Calculated properties

With PBE+D3, we obtain for the (11-20) surface of CeSrO3 (space group P3m1) (3.9 Å thin film) an ionization potential (IP) of 4.44 eV.
Calculations on a sheet of Si3H with GGA-PBEsol yield an ionization potential (IP) of 4.77 eV.
With r²SCAN+D3(BJ), we obtain for a 2D sheet of ordered Cd0.5Zn0.5Cl2 (space group C2/m) (thickness of 2 layers) an ionization potential (IP) of 8.21 eV.
With rSCAN, we obtain for the (100) surface of SnHfO4 (space group Cmmm) (13.4 Å thin film) an ionization potential (IP) of 7.83 eV.
With PBE0@PBE, we obtain for a 2D sheet of AlCl3 (space group C2/m) (thickness of 5 layers) an ionization potential (IP) of 9.15 eV.
Calculations on the (001) surface of c-Si (H-terminated 13.7 Å slab) with HSEsol yield an ionization potential (IP) of 5.35 eV.
With HSE06@PBE, we obtain for the (10-11) surface of corundum-type In2O3 (space group R-3c) (4.6 Å film) an ionization potential (IP) of 7.16 eV. Measurements on In2O3 (Ia-3) find an ionisation energy of 8.15 eV.
With GGA-PBE, we obtain for the (010) surface of ordered Mg0.5Zn0.5O (space group Cm) (6.5 Å thin film) an ionization potential (IP) of 5.67 eV.
With rev-vdW-DF2, we obtain for a sheet of PtSSe (space group C2/m) (1 layer) an ionization potential (IP) of 6.09 eV.
With HSE06@PBE, we obtain for a 2D sheet of BN (space group Fmm2) (thickness of 4 layers) an ionization potential (IP) of 6.49 eV.
Calculations on a 2D sheet of ordered InSe0.5S0.5 (space group R3m) (thickness of 2 layers) with PBE0@PBE (remark: doubtful) yield an ionization potential (IP) of 6.80 eV.
Calculations on the (11-20) surface of BaGeF6 (space group R-3m) (11.2 Å thin film) with HSE06@PBE yield an ionization potential (IP) of 10.87 eV.
Calculations on the (11-20) surface of CaCuP (space group P63/mmc) (8.0 Å film) with optB88-vdW yield an ionization potential (IP) of 3.60 eV.
With DFT-LDA, we obtain for a 2D sheet of Bi2Te2S an ionization potential (IP) of 5.69 eV.
With optB86b-vdW, we obtain for the (010) surface of Ta2O5 (space group Pmmn) (19.7 Å thin film) an ionization potential (IP) of 5.78 eV.
With r²SCAN, we obtain for the (110) surface of chalcopyrite-type CuPN2 (6.2 Å thin film) an ionization potential (IP) of 5.67 eV.
With DFT-LDA, we obtain for a 2D sheet of Sb3GaSe4Te2 (space group Cm) (thickness 1 layer) (remark: doubtful) an ionization potential (IP) of 4.82 eV.
With GGA-PBE, we obtain for the (11-20) surface of CaGaGeH (space group P3m1) (8.3 Å film) an ionization potential (IP) of 4.15 eV.
With DFT-LDA, we obtain for the (11-20) surface of delafossite CuLaO2 (space group R-3m) (3.9 Å thin film) an ionization potential (IP) of 4.50 eV.
Calculations on the (11-20) surface of SnGe (space group R-3m) (6.6 Å film, hydrogen-capped) with r²SCAN yield an ionization potential (IP) of 4.85 eV.
With GGA-PBEsol, we obtain for the (111) surface of cuprite-type Ag2O (10.9 Å thin film) an ionization potential (IP) of 5.03 eV.
With HSE06@PBE, we obtain for the (110) surface of PtRbCsCl6 (space group F-43m) (7.4 Å thin film) an ionization potential (IP) of 7.90 eV.
With GGA-PBE, we obtain for the (100) surface of Li3PSe4 (space group I-42m) (8.9 Å thin film) an ionization potential (IP) of 5.40 eV.
Calculations on the (0001) surface of low quartz (SiO2) (10.9 Å thin film) with GGA-PBE yield an ionization potential (IP) of 8.32 eV. In the lab, SiO2 (amorphous) shows an ionisation energy of 9.4 eV.
With HSE06@PBE, we obtain for a sheet of Sb2Se2Te (space group R3m) (3 layers) (remark: doubtful) an ionization potential (IP) of 4.36 eV.
Calculations on the (0001) surface of A-type Sc2O3 (5.6 Å thin film) with GGA-PBEsol yield an ionization potential (IP) of 7.12 eV.
Calculations on the (110) surface of zincblende SnC (H-terminated 8.9 Å slab) with GGA-PBE yield an ionization potential (IP) of 4.46 eV.
Calculations on the (10-10) surface of wurtzite ZnS (13.1 Å thin film) with WC yield an ionization potential (IP) of 5.99 eV. In the lab, ZnS (phase not stated) shows an ionisation energy of 7.5 eV.
Calculations on the (11-20) surface of B2NP (space group R3m) (7.2 Å thin film) with GGA-PBEsol yield an ionization potential (IP) of 5.03 eV.
Calculations on the (11-20) surface of ordered In0.5Al0.5N (space group R3m) (9.9 Å thin film) with HSE06@PBE yield an ionization potential (IP) of 6.01 eV.
With rev-vdW-DF2, we obtain for a 2D sheet of Bi2S3 (space group R-3m) (thickness of 2 layers) an ionization potential (IP) of 6.28 eV.
Calculations on the (010) surface of HfTiO4 (space group P21212) (10.2 Å film) with GGA-PBEsol yield an ionization potential (IP) of 6.78 eV.